Simulation summary

formula & space group & method & remark & result \\
\hline
MnPd6Ge & P4/mmm & r²SCAN & - & intraband plasma frequency 4.27 eV; v$_{F}$,rms 3.93 ×10⁵ m/s; ρλ 12.5 ×10⁻¹⁶ Ω m²; ω$_{p}$,min 4.11 eV; largest principal value of ω$_{p}$ 4.57 eV; ρλ along the most favorable axis 10.6 ×10⁻¹⁶ Ω m² \\
tetragonal ordered CaNi$_{2}$Sb$_{1.5}$As$_{0.5}$ & P-4m2, No. 115 & r²SCAN & - & optical absorption per unit volume of a small spherical particle in water between 400 and 700 nm 24 μm²/μm³; optical absorption per unit volume of a small spherical particle in water between 700 and 1350 nm 7.4 μm²/μm³ \\
orthorhombic Zn$_{8}$Au$_{3}$La$_{3}$ & Immm, No. 71 & r²SCAN & - & optical absorption per unit volume of a small spherical particle in water between 400 and 700 nm 18 μm²/μm³; optical absorption per unit volume of a small spherical particle in water between 700 and 1350 nm 4.5 μm²/μm³ \\
rhombohedral ordered K$_{0.5}$Na$_{0.5}$GaH$_{4}$ & R-3m, No. 166 & r²SCAN shifted to the HSE06 gap & - & refractive index extrapolated to infinite wavelength 1.69; high-frequency relative permittivity 2.86; 589 nm refractive index 1.72; long-wavelength birefringence 0.018; optical birefringence at 589 nm 0.021; ν$_{d}$ 30 \\
orthorhombic Bi$_{2}$CsCl$_{7}$ & Cmmm, No. 65 & r²SCAN+rVV10 & - & shortest Bi–Cl distance 2.71 Å; shortest Cs–Cl distance 3.67 Å \\
monoclinic RbBi$_{2}$SeO$_{3}$F$_{5}$ & P2$_{1}$/c, No. 14 & r²SCAN & - & 4p orbital population per Se atom (occupied states) 2.1; occupied Se 4p band center relative to the valence band maximum -4.89 eV; 2p orbital population per O atom (occupied states) 4.9; occupied O 2p band center relative to the valence band maximum -2.86 eV; 2p orbital population per F atom (occupied states) 5.7; occupied F 2p band center relative to the valence band maximum -3.19 eV \\
C27H20Br2O3 & P1 & r²SCAN+rVV10 & - & conduction-band effective mass at 4° from the c axis 32 m_e \\
melilite-type Be$_{2}$Pr$_{2}$SiO$_{7}$ & - & r²SCAN & 4f levels left out & formation energy relative to the convex hull 0.0 meV atom⁻¹; density ρ 5.27 g/cc \\
tetragonal SnCu$_{2}$La$_{5}$ & I4/mcm, No. 140 & r²SCAN & - & total spin magnetic moment with spin-orbit coupling 0.67 μB per formula unit \\
orthorhombic PtZr$_{2}$Si & Amm2, No. 38 & r²SCAN & - & interband contribution to ε$_{2}$ at 0.5 eV 44; interband contribution to ε$_{2}$ at 0.75 eV 36; interband contribution to ε$_{2}$ at 1 eV 30; interband contribution to ε$_{2}$ at 1.25 eV 27; interband contribution to ε$_{2}$ at 1.5 eV 27; interband contribution to ε$_{2}$ at 2 eV 20 \\
tetragonal Pd$_{3}$Hf$_{2}$Sc & P4/mmm, No. 123 & r²SCAN & - & Hf quadrupolar coupling magnitude 150 MHz; highest zero-field quadrupole resonance frequency of the Hf nuclei 32.2 MHz \\
orthorhombic Pt$_{5}$IrV$_{2}$ & Amm2, No. 38 & r²SCAN & - & total spin magnetic moment with spin-orbit coupling 0.75 μB per formula unit \\